First-principles data

## Fe3Co5 (Pmm2)
PBE results
formation energy per atom: -0.01 eV/atom

## Ti6GaPb (P-6m2)
r2SCAN results
formation energy per atom: -0.21 eV/atom

## YSc2GaN4 (P1)
LDA results
formation energy per atom: -1.91 eV/atom

## Hg2Ga2Se3Te (P3m1)
PBE+D3 results
remark: doubtful: it includes the strain energy of another functional's geometry
formation energy per atom: -0.13 eV/atom

## Hf3ZrTiN5 (Imm2)
r2SCAN results
remark: doubtful: it includes the strain energy of another functional's geometry
formation energy per atom: -1.98 eV/atom

## CdHf5 (P-62m)
LDA results
remark: doubtful: it includes the strain energy of another functional's geometry
formation energy per atom: 0.04 eV/atom

## La2TiGaO6 (P4/mmm)
PBEsol results
formation energy per atom: -3.00 eV/atom

## GST124 (R-3m)
PBEsol results
formation energy per atom: -0.01 eV/atom
measured: formation enthalpy -79.14 kJ/mol (layered tetradymite-like, 298 K, silver-saturated, extrapolated from 455-505 K, EMF of galvanic cells)

## W2Hf3C5 (I-4m2)
PET-MAD-S 1.6 (machine-learned potential) results
formation energy per atom: -0.16 eV/atom

## CdMnTe2 (Cm)
PET-OMat-S+D3(BJ) (machine-learned potential) results
formation energy per atom: -0.21 eV/atom

## IrNi7Ge2Si6 (Pm)
PBEsol results
remark: doubtful: it includes the strain energy of another functional's geometry
formation energy per atom: -0.54 eV/atom

## Mn2CoPd (P4/mmm)
PET-OMat-S (machine-learned potential) results
formation energy per atom: -0.10 eV/atom

## PbSi5 (C2/m)
r2SCAN results
remark: doubtful: it includes the strain energy of another functional's geometry
formation energy per atom: 0.18 eV/atom

## NbSiC2 (P3m1)
LAK results
remark: doubtful: it includes the strain energy of another functional's geometry
formation energy per atom: -0.04 eV/atom

## K2PtC2 (P-3m1)
r2SCAN results
formation energy per atom: -0.23 eV/atom

## InBAsSb (Pm)
SevenNet-0 (machine-learned potential) results
formation energy per atom: 0.17 eV/atom

## Sn2GeSeTe2 (P21/m)
PET-OMat-S (machine-learned potential) results
formation energy per atom: -0.26 eV/atom

## InGa3As2Sb2 (Amm2)
PBE results
formation energy per atom: -0.19 eV/atom

## Mo4CP2 (P-62m)
PBEsol results
formation energy per atom: -0.44 eV/atom

## HfTaC2 (P4/mmm)
WC results
formation energy per atom: -0.85 eV/atom

## Mg5Zn3S4Se4 (Cm)
revTPSS results
remark: doubtful: it includes the strain energy of another functional's geometry
formation energy per atom: -1.10 eV/atom

## FeCoB2 (Amm2)
PBEsol results
remark: doubtful: it includes the strain energy of another functional's geometry
formation energy per atom: -0.44 eV/atom

## Sc3NiB4 (Immm)
PBE results
formation energy per atom: -0.29 eV/atom

## ordered Mg0.75Cd0.25F2 (Amm2)
PBE results
remark: doubtful: it includes the strain energy of another functional's geometry
formation energy per atom: -3.14 eV/atom